Simulation summary

1. Ge(100)-(2×1):H,SH (one of each per dimer, SH at the same end of every dimer in a row), band of the Ge-S stretch of SH bonded to Ge (mixed with the motion of the slab's own bonds; 4 modes per cell), computational cell 1.3 nm² in area: DFT (PBEsol) (remark: not checked against measurements) IR intensity per cell with the field normal to the surface 18 km/mol
2. α-cristobalite SiO₂(101) surface with 4.9 NH₂/nm², band of the Si-N stretch of NH2 bonded to Si (mixed with the motion of the slab's own bonds; 7 modes per cell), computational cell 1.6 nm² in area: rev-vdW-DF2 (remark: not checked against measurements; one of several forms of this termination) IR intensity per cell with the field normal to the surface 0.7 km/mol
3. otherwise H-saturated Si(110) surface, band of the bend of SiH bonded to three Si (mixed with the bend of SiH bonded to Ge and two Si; 2 modes per cell) at the reacting site after the step SiH2Cl2(g) → SiHCl2* + H* (at two bonded surface atoms (bare Ge and bare Ge)), computational cell 1.3 nm² in area: rev-vdW-DF2 (remark: not checked against measurements; the product may have lower forms) IR intensity per cell with the field normal to the surface 0.4 km/mol
4. amorphous Si₃N₄ surface carrying 4.3 × 10¹⁴ NH₂/cm² and 4.3 × 10¹⁴ NH/cm², band of the N-H stretch of hydrogen-bonded NH bonded to two Si (2 modes per cell), computational cell 1.2 nm² in area: rev-vdW-DF2 (remark: not checked against measurements; one small patch, and a learned potential made the glass) IR intensity per cell with the field normal to the surface 51 km/mol